Calculated properties

## BaCaMnCoO5 in I4/mmm, No. 139, under uniaxial strain of +2% in the [001] direction
MACE-MPA-0 (machine-learned potential) results
V/N: 13.3 Å^3/atom

## BaCdPt in P4/nmm, No. 129
OFR2 results
calculated band-gap energy: 0.00 eV

## CaIn3 in Pm-3m, No. 221, lattice fixed to that of CaPb3
PBEsol results
shear modulus (VRH average): 12.77 GPa
E_Hill: 31.83 GPa
C11: 35.32 GPa
C12: 13.67 GPa
C44: 14.26 GPa
Poisson's ratio from the Hill-averaged bulk and shear moduli: 0.246

## ordered Cs0.5Rb0.5MgBi in P4mm, No. 99
r2SCAN results
V/N: 37.5 Å^3/atom

## YSc4N5 in I4/m, No. 87
r2SCAN results
V/N: 12.1 Å^3/atom

## Mg3WAu12 in P4/mmm, No. 123
SevenNet-l3i5 (machine-learned potential) results
shear modulus (VRH average): 14.85 GPa
E_Hill: 42.85 GPa
C11: 149.5 GPa
C12: 114.5 GPa
C13: 113.5 GPa
C33: 143.8 GPa

## Cs2KRbSe6 in Cm
PBE0 results
calculated band-gap energy: 2.41 eV

## Ba4CuAgAu2O8 in I4/mmm, No. 139
PBEsol+DMFT results
calculated band-gap energy: 0.00 eV